DFT results

[r2SCAN+rVV10] strontium and tungsten co-doped tetragonal-phase HfO2 (P42/nmc), at 3.12% and 3.12% of cation sites, respectively, 0 GPa, Hf30SrWO64 quasirandom supercell, single configuration (remark: the tetragonal cell is distorted, and is tetragonal only on average): ⟨Z*⟩ of Sr = 2.58 e, ⟨Z*⟩ of Hf = 5.26 e, ⟨Z*⟩ of W = 6.39 e, ⟨Z*⟩ of O = -2.61 e
[r2SCAN+rVV10] strontium and tungsten co-doped tetragonal-phase HfO2 (P42/nmc), at 6.25% and 6.25% of cation sites, respectively, 0 GPa, Hf28Sr2W2O64 quasirandom supercell, single configuration (remark: the tetragonal cell is distorted, and is tetragonal only on average): ⟨Z*⟩ of Sr = 2.61 e, ⟨Z*⟩ of Hf = 5.26 e, ⟨Z*⟩ of W = 6.22 e, ⟨Z*⟩ of O = -2.58 e